Within PBEsol, the (110) surface of Rb2IrO2F4 [C2/m] (5.2 Å film) is found to have a work function of 3.89 eV. Within PET-OMAD-S (machine-learned potential), the (10-10) surface of ScPdP [P-62m] (d_slab = 22.6 Å) is found to have a surface energy of 1.71 J/m². Se-site As (next to 1 Nb and 2 Zr) in a sheet of Zr2NbSe6 (1 out of 18) was studied in PBEsol, where its work function equals 5.18 eV. A neutral vacant Al site in Ti4AlGeC2 [P-6m2] (supercell of 32 atoms) was studied in r2SCAN, where its density of states within about 0.4 eV of the Fermi level equals 0.490 states/eV per atom. A film with its surfaces parallel to the (001) planes of Mg2YNi (thickness ≈ 12 Å, indices referred to the ordered cell) was studied in PBEsol, where its work function equals 3.25 eV. Within r²SCAN+D3(BJ), Nb2Sn4S6Se5Cl [P3m1] (far configuration) is found to have an interaction energy of the pair (negative for attraction) of 0.198 eV. The (001) surface of Tl2ZnF4 [I4/mmm] (d_slab = 6.9 Å) was studied in LDA, where its ionization potential equals 6.28 eV. CaMg3CuSe5 [Imm2] was studied in TASK, where its density of states within about 0.4 eV of the Fermi level equals 0.364 states/eV per atom. Within PBEsol, the (10-11) surface of Mn [R-3m] (d_slab = 10.6 Å) (remark: doubtful) is found to have a net magnetic moment of 0.07 μB per atom. Within r2SCAN, the (001) surface of GaSb [P42/mnm] (6.5 Å film) is found to have a mean distance to the nearest neighbour of 2.647 Å, a distance between the film's outermost nuclei of 4.811 Å and a shortest distance between two atoms of 2.641 Å. Within HISS, Nb2TaMo3W3 [Cm] is found to have a density of states within about 0.4 eV of the Fermi level of 0.389 states/eV per atom. The (110) surface of Ti2FePtSb2 [I-42d] (d_slab = 4.3 Å) was studied in HISS, where its electron affinity equals 3.71 eV. P substituting for C (next to 3 Mo and 3 Zr) in Zr2TiMoC4 [R3m] (1 in 16) was studied in r2SCAN (remark: doubtful: the cell, or its vacuum, may be too small for this result), where its density of states within about 0.4 eV of the Fermi level equals 0.191 states/eV per atom. Zn substituting for Tl in Tl2ZrBr6 [C2/m] (1 in 8) was studied in HSE06, where its computed widest gap near the Fermi level equals 2.575 eV, its computed gap between filled and empty levels equals 0.822 eV, its net spin moment of the cell equals 1 μB and its largest spin moment on one atom equals 0.607 μB. The (100) surface of Co2NiAl5 [I4mm] (5.9 Å film) was studied in HSE12, where its computed band gap equals 0.00 eV. Within LDA, B-site Ga (10-fold site) in Mo5B3 [Fmmm] (1 out of 12) is found to have a density of states within about 0.4 eV of the Fermi level of 0.540 states/eV per atom.